Computed values

| compound | system | method | remark | Eb = E_slab + E_atom − E_slab+atom [eV] |
|---|---|---|---|---|
| single Rh adatom on fluorinated α-Al2O3(0001), with 15.3 bridging F per nm² | unreacted with the surface | HSE06+D3(BJ)//r2SCAN+rVV10 | the same calculation in r2SCAN+rVV10 missed its lab check | 0.35 |